Simulation summary

crystal  system  functional  remark  energy relative to the polar orthorhombic Pca2_1 phase [meV per formula unit]
tetragonal (P42/nmc) Hf0.5Zr0.5O2 with Y on 9.38% of the cation sites and V on 9.38% of the cation sites  stress-free, one quasi-random Hf13Zr13Y3V3O64 cell  r²SCAN+rVV10  this method missed its lab check; the polar phase is strongly distorted  -30.1
antipolar Pbca phase of HfO₂ with Al and Mo substituted on 6.25% and 3.12% of the cation sites, respectively  zero external stress, random alloy modelled by one Hf₂₉Al₂MoO₆₄ SQS  r2SCAN meta-GGA  not checked against measurements  4.1
monoclinic (P21/c) Hf0.5Zr0.5O2 with Se on 3.12% of the anion sites  stress-free, one quasi-random Hf16Zr16O62Se2 cell  HSE06 on r²SCAN+rVV10 geometries  not checked against measurements  -75.6
monoclinic HfO₂ (P21/c) with La on 6.25% of its metal sites, 1.56% of its O sites vacant as charge compensation and an extra 1.56% vacant without it  zero external stress, random alloy modelled by one Hf₃₀La₂O₆₂ SQS  r2SCAN meta-GGA  not checked against measurements  -33.1
antipolar Pbca phase of ZrO₂ with Ba and W substituted on 6.25% and 6.25% of the cation sites, respectively  zero external stress, random alloy modelled by one Zr₂₈Ba₂W₂O₆₄ SQS  r2SCAN meta-GGA  not checked against measurements  -0.4
tetragonal (P42/nmc) HfO₂ co-doped with La on 12.5% and Si on 6.25% of the cation sites, with compensating vacancies on 3.12% of the O sites  zero external stress, random alloy modelled by one Hf₂₆La₄Si₂O₆₂ SQS  HSE06 on r²SCAN+rVV10 geometries  the same calculation in r2SCAN+rVV10 missed its lab check; the tetragonal cell is distorted, and is tetragonal only on average  -53.9
(Al,W)-codoped HfO₂ in the non-polar Pbcn phase, with Al on 6.25% and W on 3.12% of cation sites  zero external stress, random alloy modelled by one Hf₂₉Al₂WO₆₄ SQS  DFT-LDA  not checked against measurements  78.8
Cr-doped orthorhombic Pbcn HfO₂ with 12.5% of cation sites doped and charge-compensating O vacancies on 3.12% of O sites  zero external stress, random alloy modelled by one Hf₂₈Cr₄O₆₂ SQS  r2SCAN meta-GGA  not checked against measurements  2.0
antipolar Pbca Hf₀.₅Zr₀.₅O₂ co-doped with 3.12% Al and 3.12% Gd on the cation sublattice and charge-compensated by 1.56% vacancies on the O sublattice  zero external stress, random alloy modelled by one Hf₁₅Zr₁₅AlGdO₆₃ SQS  r2SCAN meta-GGA  not checked against measurements  -12.0
HfO₂:Sc,V (3.12 and 3.12 cat%, respectively) in the monoclinic P21/c phase  zero external stress, random alloy modelled by one Hf₃₀ScVO₆₄ SQS  r²SCAN+rVV10  not checked against measurements  -42.2
antipolar orthorhombic (Pbca) ZrO2 with Se on 6.25% of the anion sites  stress-free, Zr32O60Se4 cell  HSE06 on r²SCAN+rVV10 geometries  not checked against measurements  5.1
monoclinic (P21/c) ZrO2 with La on 12.5% of the cation sites and W on 6.25% of the cation sites  stress-free, one quasi-random Zr26La4W2O64 cell  r²SCAN+rVV10  not checked against measurements; the monoclinic phase is strongly distorted  -27.5
monoclinic P21/c HfO₂ with 12.5% cation-site Ho doping and 3.12% of O sites vacant for charge compensation  zero external stress, random alloy modelled by one Hf₂₈Ho₄O₆₂ SQS  DFT-LDA  not checked against measurements  -21.4
Hf₀.₅Zr₀.₅O₂:Sr,Nb (6.25 and 12.5 cat%, respectively) in the monoclinic P21/c phase  zero external stress, random alloy modelled by one Hf₁₃Zr₁₃Nb₄Sr₂O₆₄ SQS  DFT (PBEsol)  not checked against measurements  -65.3
tetragonal (P42/nmc) ZrO2 with Al on 6.25% of the cation sites and H on 3.12% of the anion sites  stress-free, one quasi-random Zr30Al2O62H2 cell  r2SCAN meta-GGA  the same calculation in r2SCAN+rVV10 missed its lab check  0.3
HfO₂ in the non-polar Pbcn orthorhombic phase with La at 6.25% of the cation sites and O vacancies at 1.56% (charge-compensating) plus 3.12% (uncompensated) of the O sites  zero external stress, random alloy modelled by one Hf₃₀La₂O₆₁ SQS  DFT (PBEsol)  not checked against measurements; an electronic state is unsure  77.3